DFT results

Compound  Space group  Case  Functional  Remark  Result
NiAl  Pm-3m  Ni-Al divacancy  PBEsol + transition-state theory with r2SCAN vibrations  the same calculation in r2SCAN missed its lab check on diffusion in compounds; its lowest form is 2 × Ni vacancy plus Ni on Al's site; a lower path may exist  log10(D<sub>defect</sub> / cm² s⁻¹) at 300 °C -15.4
gas-phase dissociative ionization e⁻ + RuCpH(CO) → RuH(CO)⁺ + Cp + 2 e⁻  -  -  PBE0-D3(BJ)//ωB97X-D3(BJ)  not checked against measurements  reaction threshold energy from thermochemistry at 0 K 11.67 eV
InGaZnO4  P2/m  Ir on Ga's site, Ga and Zn ordered in rows, charge +1, spin 1/2, about Cs symmetry, nucleus: O with 1 Ir at 1.89 Å, 2 Zn at 2.05 to 2.07 Å and 1 Ga at 2.23 Å, 1.89 Å from the atom with the most spin  PBEsol on HSE06 geometries  -  ¹⁷O isotropic hyperfine coupling constant -7.35 MHz; A<sub>dip</sub>(¹⁷O) (A∥ = A<sub>iso</sub> + 2A_dip) -21.4 MHz; C<sub>Q</sub>(¹⁷O) -7.83 MHz; integrated spin magnetization in the atom's Voronoi volume 0.129 electrons
clean Ge(001)-2×1  -  reaction BH3(g) → BH2* + H* (dissociative adsorption; BH2 goes to the Ge atom and H to the Si atom) at the two atoms of one dimer (bare Ge and bare Si), 2.56 nm² cell  r2SCAN+rVV10  other bonds change too  ΔZPE of reaction (separated reactants → product) 0.07 eV
CO adspecies on the Al termination of Al<sub>3</sub>Ta(110)  -  -  detailed balance with unit sticking on rev-vdW-DF2  this method missed its lab check on binding energies  desorption rate constant at 200 °C, log10(k/s⁻¹) 6.3; desorption rate constant at 300 °C, log10(k/s⁻¹) 7.9; desorption rate constant at 400 °C, log10(k/s⁻¹) 9.0
F atom transfer from adsorbed SiClF<sub>2</sub> to the Si-terminated NbSi<sub>2</sub>(10-12) surface, leaving SiClF*  -  -  harmonic transition-state theory on RPBE//rev-vdW-DF2  -  log10 of the rate constant of the forward reaction in s⁻¹ at 200 °C 11.3; log10 of the rate constant of the forward reaction in s⁻¹ at 300 °C 11.6; log10 of the rate constant of the forward reaction in s⁻¹ at 400 °C 11.7; log10(k<sub>rev</sub>/s⁻¹) at 300 °C, per site at unit coverages 12.6
3C-SiC  F-43m  Pd on C's site, in the growth that favours it most, with chemical potentials relative to the elements of -1.02 eV for Pd and -0.59 eV for C  r2SCAN with HSE06 band edges  not converged with the cell's size; not checked against measurements  defect formation energy at the valence band maximum (q = +2) 1.74 eV; defect formation energy at the valence band maximum (q = +1) 3.49 eV; defect formation energy at the valence band maximum (q = 0) 5.60 eV; formation energy with the Fermi level at midgap 3.97 eV
Ge-doped tetragonal ZrO<sub>2</sub> (P42/nmc) with 6.25% of the cation sites substituted  -  -3% biaxial strain relative to the polar phase's (001) plane, lowest-energy orientation for this phase, one Zr<sub>30</sub>Ge<sub>2</sub>O<sub>64</sub> SQS cell  r2SCAN+rVV10  this method missed its lab check  average low-frequency dielectric constant at constant strain 34.7; total (electronic + ionic) out-of-plane dielectric constant at fixed strain, with the fourfold axis normal to the film 18.0; lowest principal low-frequency permittivity at constant strain, electronic plus ionic 18.0; ε<sub>2</sub>^S (static, ε<sub>1</sub>^S ≤ ε<sub>2</sub>^S ≤ ε<sub>3</sub>^S, principal values) 38.7; largest principal static dielectric constant at fixed strain 47.4
A-type La<sub>2</sub>O<sub>3</sub>  -  (Vac<sub>O</sub>–Vac<sub>O</sub>) defect complex, charge +1, spin 1/2, on the O site with 6 La at a mean 2.73 Å and the O site with 4 La at a mean 2.39 Å, about Cs symmetry, nucleus: La with 6 O at 2.35 to 2.62 Å, 4.02 Å from the atom with the most spin  DD-PBE0 on HSE06 geometries  -  integrated spin magnetization in the atom's Voronoi volume 0.135 electrons
ionization of [Ru(HO<sub>2</sub>)(H<sub>2</sub>O)<sub>5</sub>]²⁺ in water to H⁺ and the conjugate base [Ru(HO<sub>2</sub>)(OH)(H<sub>2</sub>O)<sub>4</sub>]⁺  -  ligand, in any protonation state: peroxide  ωB97M-V/C-PCM//B3LYP-D4 with no outer waters and a literature proton hydration energy  the same calculation in ωB97M-V/SMD missed its lab check  pK_a at 25 °C -3.9
substitutional Zr_Hf defect at the (010) 180° domain wall of Pca2_1 Hf<sub>0.5</sub>Zr<sub>0.5</sub>O<sub>2</sub>  -  with the tetragonal pattern kept and the polar layers in register, cations ordered in planes that alternate along c, at -2% biaxial strain across the polar axis, charge 0, defect at (0, 0, 0) of the non-polar parent's cell, one defect per 53 Å² of wall  r2SCAN+rVV10  -  shortest bond length of Zr at its most favorable position at the domain wall 2.07 Å; q<sub>Bader</sub>(Zr) at the most stable domain-wall site 2.70 e; shortest Zr bond length in the preferred domain 2.02 Å; Bader atomic charge of Zr in the domain where it is most stable 2.69 e
MnP-type NiSi  -  point defect Li<sub>Ni</sub>  PBEsol  not checked against measurements  formation energy change ΔE<sub>form</sub> for a -1.5% hydrostatic change in cell volume 38 meV; formation energy change ΔE<sub>form</sub> for a +1.5% hydrostatic change in cell volume -44 meV; ΔE<sub>f</sub> at -2% biaxial strain in the (001) plane 47 meV; ΔE<sub>f</sub> at +2% biaxial strain in the (001) plane -91 meV; change in defect formation energy at -1% strain under uniaxial stress along [100] 9 meV; change in defect formation energy at +1% strain under uniaxial stress along [100] -13 meV
a single Mo adatom on Co(0001) with Ru in a quarter of its top layer  -  -  transition-state theory on RPBE  not checked against measurements; the added element's arrangement is assumed  hopping rate per path in the easiest direction at 25 °C 4.5e+06 s⁻¹; hopping rate per path in the easiest direction at 100 °C 6.6e+07 s⁻¹; hopping rate per path in the easiest direction at 250 °C 1.4e+09 s⁻¹; hopping rate per path in the easiest direction at 400 °C 7.7e+09 s⁻¹
oxygen interstitial near the heterointerface of an amorphous Al<sub>2</sub>O<sub>3</sub> film on amorphous InGa<sub>3</sub>Zn<sub>2</sub>O<sub>8</sub>  -  0.9 Å into the amorphous InGa3Zn2O8 from interface 2, bonded to 1 Al + 1 In + 1 O at charge +2, bonded to 1 Ga + 1 In + 1 Zn at charge -2  r²SCAN  one site in one model; the glass itself may hold the carrier; includes a wider rearrangement of the stack; the defect moves or rebonds away from this site; not converged with the cell's size; its depth differs with its charge; the same calculation in HSE06 missed its lab check  (0/-2) charge transition level above the a-InGa<sub>3</sub>Zn<sub>2</sub>O<sub>8</sub> VBM 0.58 eV
NH adsorbed on the clean Mo(110) surface  -  undissociated, 0.89 molecules/nm²  vdW-DF2  -  length of the shortest adsorbate-to-surface N-Mo bond 2.14 Å
Lu,Ta-codoped polar orthorhombic HfO<sub>2</sub> (Pca2₁) with 6.25% Lu and 6.25% Ta on the cation sites  -  fully relaxed, single Hf<sub>28</sub>Lu<sub>2</sub>Ta<sub>2</sub>O<sub>64</sub> SQS  r2SCAN+rVV10  -  effective coordination number of lutetium 6.8; mean bond length at Lu sites 2.224 Å; effective coordination number of hafnium 6.8; mean bond length at Hf sites 2.131 Å; effective coordination number of tantalum 6.6; mean bond length at Ta sites 2.046 Å